Computed values

[transition-state theory on r2SCAN+rVV10] HfSiO₄ (amorphous), reaction Hf-O + H2S → Hf-SH + H-O of one molecule with one Hf-O bond, for one representative 2.02 Å Hf–O bond, attacked Hf coordinated by 6 O, leaving O by 3 Hf, at 113° and 147° to the breaking bond (remark: not checked against measurements; a learned potential made the glass; other bonds change too; the search is unsure in glasses with a metal; the attacked bond doesn't fully break; includes a lasting rearrangement of the glass; no tunnelling or back reaction): log10 of the rate per bond in s⁻¹ (in equilibrium with the gas at 1 bar, 400 °C) = -6.7, log10 of the rate per bond in s⁻¹ (in equilibrium with the gas at 1 bar, 900 °C) = -1.8
[transition-state theory on r2SCAN+rVV10] amorphous SiBCN with 8% H (modelled as Si28B24N54C8H10), reaction Si-C + CH3OH → Si-OCH3 + H-C of one molecule with one Si-C bond, at one 1.9 Å bond picked as typical, with the attacked Si bonded to 3 N and 1 C, and the leaving C to 2 B and 2 Si at angles of 99°, 107° and 119° to the bond (remark: not checked against measurements; the glass is a bond-switching model; other bonds change too; this glass's gap and easiest reactions may be those of defects; the highest of 2 saddles; no tunnelling or back reaction): log10 of the rate per bond in s⁻¹ (in equilibrium with the gas at 1 bar, 400 °C) = -42.9, log10 of the rate per bond in s⁻¹ (in equilibrium with the gas at 1 bar, 900 °C) = -23.4
[transition-state theory on r2SCAN+rVV10] Nb₂O₅ (amorphous), reaction Nb-O + NH3 → Nb-NH2 + H-O of one molecule with one Nb-O bond, for one representative 2.01 Å Nb–O bond, attacked Nb coordinated by 5 O, leaving O by 3 Nb, at 105° and 124° to the breaking bond (remark: not checked against measurements; a learned potential made the glass; other bonds change too; the search is unsure in glasses with a metal; rough, as the saddle's unstable mode wasn't resolved; no tunnelling or back reaction): log10 of the rate per bond in s⁻¹ (in equilibrium with the gas at 1 bar, 400 °C) = -9.1, log10 of the rate per bond in s⁻¹ (in equilibrium with the gas at 1 bar, 900 °C) = -3.3
[transition-state theory on r2SCAN+rVV10] Zr₂Al₂O₇ (amorphous), reaction Zr-O + H2 → Zr-H + H-O of one molecule with one Zr-O bond, at one representative 2.21 Å Zr–O bond, attacked Zr coordinated by 7 O, leaving O by 2 Al and 1 Zr at 97° and 139° to that bond (remark: not checked against measurements; a learned potential made the glass; may be several orders of magnitude too high; the search is unsure in glasses with a metal; rough, as the saddle's unstable mode wasn't resolved; the attacked bond doesn't fully break; a higher saddle may lie on the way; no tunnelling or back reaction): log10 of the rate per bond in s⁻¹ (in equilibrium with the gas at 1 bar, 25 °C) = -37.2
[transition-state theory on r2SCAN+rVV10] amorphous SrTiO3, reaction Ti-O + H2 → Ti-H + H-O of one molecule with one Ti-O bond, at one 1.79 Å bond picked for a low transition state, with the attacked Ti bonded to 5 O, and the leaving O to 1 Ti and 3 Sr at angles of 108°, 119° and 131° to the bond (remark: not checked against measurements; a learned potential made the glass; other bonds change too; the search is unsure in glasses with a metal; reducing the cations instead may be far more favourable; the attacked bond doesn't fully break; no tunnelling or back reaction): log10 of the rate per bond in s⁻¹ (in equilibrium with the gas at 1 bar, 400 °C) = 0.2, log10 of the rate per bond in s⁻¹ (in equilibrium with the gas at 1 bar, 900 °C) = 2.8
[transition-state theory on r2SCAN+rVV10] MgAl₂O₄ (amorphous), reaction Mg-O + HF → Mg-F + H-O of one molecule with one Mg-O bond, at one 2.01 Å bond chosen for a low-lying TS, where the attacked Mg has 5 O neighbors and the leaving O has 2 Al and 1 Mg, at 98° and 151° to the bond (remark: not checked against measurements; a learned potential made the glass; other bonds change too; the search is unsure in glasses with a metal; the attacked bond doesn't fully break; no tunnelling or back reaction): log10 of the rate per bond in s⁻¹ (in equilibrium with the gas at 1 bar, 400 °C) = 8.7, log10 of the rate per bond in s⁻¹ (in equilibrium with the gas at 1 bar, 900 °C) = 7.3
[transition-state theory on r2SCAN+rVV10] GeSe (amorphous), reaction Ge-Se + H2O → Ge-OH + H-Se of one molecule with one Ge-Se bond, attack on Ge bonded to 2 Se and 2 Ge at one representative 2.37 Å bond, leaving Se bonded to 2 Ge, 107° bond angle at that Se (remark: not checked against measurements; a learned potential made the glass; other bonds change too; may be several orders of magnitude too high; the highest of 2 saddles; no tunnelling or back reaction): log10 of the rate per bond in s⁻¹ (in equilibrium with the gas at 1 bar, 25 °C) = -20.3